Computed values

InP, phosphorus on the indium site, global-minimum configuration found for each charge state
functional: DFT (r2SCAN)
minimum eigenvalue of the elastic dipole tensor P(q = +1), electron chemical potential at the VBM (positive for a defect that expands the host): -6.3 eV
elastic dipole tensor, middle principal component, q = +1, EF at VBM, positive if the defect expands the lattice: -6.3 eV
P_max(q = +1, EF = E_VBM), largest eigenvalue of the elastic dipole tensor (positive = expansion): 0.3 eV

orthorhombic RhGe, b is the shortest and c the longest lattice vector
functional: r²SCAN + Boltzmann transport with electron-phonon scattering
remark: this method missed its lab check
ρph along the a axis at 295 K: 117 μΩ·cm
phonon-limited electrical resistivity along b at 295 K: 21.7 μΩ·cm
phonon-limited electrical resistivity along c at 295 K: 65.9 μΩ·cm
electron-phonon resistivity ρe-ph at 295 K (inverse of the orientationally averaged conductivity): 43.0 μΩ·cm
electron mean free path at 295 K, ρλ/ρph: 3.05 nm

aqueous cleavage of the Si-O bond of Si(OH)-O at a corner of the prism Si6O9, on the edge between its two triangles, whose other corners bear H (a cluster model of SiO2) by HF with H3O⁺, 3 extra explicit H2O, [preassociated etchant] = 1 M, associative mechanism
functional: B3LYP-D4/C-PCM
remark: this method missed its lab check
Gibbs energy change at 25 °C on going from the structure at the foot of the ωB97M-V barrier to the one at its top: 68.0 kJ/mol

gas-phase dissociative ionization e⁻ + SiEtF3 → SiEtF2 + F⁺ + 2 e⁻
functional: ωB97M-V//ωB97X-D3(BJ)
remark: not checked against measurements
0 K thermochemical threshold energy: 24.48 eV